formula; symmetry; theory; compression modulus [GPa]
samarium neptunium oxide Sm6NpO12; #148; r²SCAN; 143